Simulation summary

* (-111)-oriented monoclinic HfO2 after surface hydroxylation (2.3 × 10¹⁴ terminal and 2.3 × 10¹⁴ bridging OH groups/cm²), Si atom (in C6H15O3Si; bonded to 3 O, and to 2 O of the surface) of the adsorbed product of the step O-H* + Si(OEt)4 → O-Si(OEt)3* + EtOH, areal coverage of 0.76 per square nanometer: PBEsol ΔSCF on r2SCAN+rVV10 geometries (remark: its lab check passed, but had no case like this; the product may have lower forms) core-level Si 2p3/2 binding energy (from the vacuum level of the adsorbate-free surface, calibrated to one measured line) 106.94 eV
* α-cristobalite SiO2(101) with a surface OCH3 density of 4.9 nm⁻², surface Si atom (bonded to 4 O; 3.3 Å below the surface's top heavy atom; one of 4 alike): HSE06 ΔSCF on r2SCAN+rVV10 geometries (remark: its lab check passed, but had no case like this) core-level Si 2p3/2 binding energy (from the vacuum level, calibrated to one measured line) 107.63 eV
* bare β-Si3N4(0001), surface Si atom (bonded to 3 N; level with the adsorbate-free surface's top heavy atom) beside adsorbed atomic O, coverage 0.67 per nm²: PBEsol ΔSCF on r2SCAN+rVV10 geometries (remark: its lab check passed, but had no case like this; the surface is metastable, as it has a lower form; a bond of the surface opens) core-level Si 2p3/2 binding energy (from the vacuum level of the adsorbate-free surface, calibrated to one measured line) 106.64 eV, core-level Si 2p3/2 binding-energy shift (relative to the substrate's own line) -0.08 eV
* unpassivated silicon (100) in the p(2×2) tilted-dimer structure, surface Si atom (bonded to 3 Si, and to O of the adsorbate; 0.2 Å below the adsorbate-free surface's top heavy atom) beside reacted Si(OEt)4 (split into C6H15O3Si (on Si) and C2H5O (on Si)), areal coverage of 0.85 per square nanometer: PBEsol ΔSCF on r2SCAN+rVV10 geometries (remark: its lab check passed, but had no case like this; other products may be lower) core-level Si 2p3/2 binding energy (from the vacuum level of the adsorbate-free surface, calibrated to one measured line) 104.99 eV, core-level Si 2p3/2 binding-energy shift (relative to the substrate's own line) 0.65 eV
* uncovered (111) face of rhodium, Si atom (bonded to 3 C and Cl) of intact adsorbed SiMe3Cl, areal coverage of 1.01 per square nanometer: PBEsol ΔSCF on r2SCAN+rVV10 geometries (remark: its lab check passed, but had no case like this; at best metastable, as a reacted form is lower) core-level Si 2p3/2 binding energy (from the Fermi level, calibrated to one measured line) 101.01 eV
* bare NiSi(010), in the setting Pnma, whose b is the shortest axis, Si atom (in H7NSi3; bonded to 2 H and N, and to Ni of the surface) of reacted trisilylamine (split into H7NSi3 (on Ni and Si), H (on Si) and H (on Ni)), coverage 0.89 per nm²: RPBE ΔSCF on r2SCAN+rVV10 geometries (remark: its lab check passed, but had no case like this; the thin slab distorts; the surface is metastable, as it has a lower form; other products may be lower) core-level Si 2p3/2 binding energy (from the Fermi level, calibrated to one measured line) 100.36 eV, core-level Si 2p3/2 binding-energy shift (relative to the substrate's own line) 0.68 eV
* clean MgO(100), Si atom (bonded to 4 Cl, and to O of the surface) of intact adsorbed SiCl4, areal coverage of 0.71 per square nanometer: HSE06 ΔSCF on r2SCAN+rVV10 geometries (remark: its lab check passed, but had no case like this; a bond of the surface opens) core-level Si 2p3/2 binding energy (from the vacuum level of the adsorbate-free surface, calibrated to one measured line) 108.05 eV
* hydrogen-passivated Si0.5Ge0.5(100)-2×1 surface (one H on each dimer atom), surface Si atom (bonded to Si and 2 Ge, and to O of the adsorbate; 0.1 Å below the adsorbate-free surface's top heavy atom) beside reacted CF3COOH (turned into C2H2F3O2 (with H from the slab, on Si)), areal coverage of 0.82 per square nanometer: r2SCAN ΔSCF on r2SCAN+rVV10 geometries (remark: one random arrangement of the alloy; other products may be lower) core-level Si 2p3/2 binding energy (from the vacuum level of the adsorbate-free surface, calibrated to one measured line) 104.87 eV, core-level Si 2p3/2 binding-energy shift (relative to the substrate's own line) 0.92 eV, initial-state part of the Si 2p3/2 shift (relative to the substrate's own line) 0.60 eV, final-state (screening) part of the Si 2p3/2 shift (relative to the substrate's own line) 0.32 eV
* clean C54 TiSi2(001) surface, surface Si atom (bonded to 2 Si and 2 Ti, and to O of the adsorbate; 0.1 Å below the adsorbate-free surface's top heavy atom) beside reacted O2 (split into 2 × O (on Si and Ti)), areal coverage of 0.64 per square nanometer: PBEsol ΔSCF on r2SCAN+rVV10 geometries (remark: its lab check passed, but had no case like this; the thin slab distorts; the surface is metastable, as it has a lower form; other products may be lower) core-level Si 2p3/2 binding energy (from the Fermi level, calibrated to one measured line) 99.93 eV, core-level Si 2p3/2 binding-energy shift (relative to the substrate's own line) 0.78 eV
* CoSi2(111) without adsorbates, its outer trilayer consisting of one Co plane between two Si planes, surface Si atom (bonded to 4 Co and 2 Si, and to C of the adsorbate; 1.4 Å below the adsorbate-free surface's top heavy atom) beside reacted CF2 (split into CF (on Co and Si) and F (on Si)), areal coverage of 0.91 per square nanometer: PBEsol ΔSCF on r2SCAN+rVV10 geometries (remark: its lab check passed, but had no case like this; other products may be lower) core-level Si 2p3/2 binding energy (from the Fermi level, calibrated to one measured line) 99.69 eV, core-level Si 2p3/2 binding-energy shift (relative to the substrate's own line) 0.12 eV
* bare amorphous Al2O3, Si atom (in SiH3; bonded to 3 H, and to O of the surface) of reacted SiH4 (split into SiH3 (on O) and H (on Al)), coverage 0.90 per nm²: r2SCAN ΔSCF on r2SCAN+rVV10 geometries (remark: its lab check passed, but had no case like this; one small patch, and a learned potential made the glass; other products may be lower) core-level Si 2p3/2 binding energy (from the vacuum level of the adsorbate-free surface, calibrated to one measured line) 107.36 eV
* 0.25 ML O(hcp)/Ru(0001)-(2×2), Si atom (in ClHSi; bonded to H and Cl, and to O and 2 Ru of the surface) of reacted SiH3Cl (split into ClHSi (on O and Ru) and 2 × H (on Ru)), areal coverage of 0.99 per square nanometer: r2SCAN ΔSCF on r2SCAN+rVV10 geometries (remark: its lab check passed, but had no case like this; other products may be lower) core-level Si 2p3/2 binding energy (from the Fermi level, calibrated to one measured line) 100.31 eV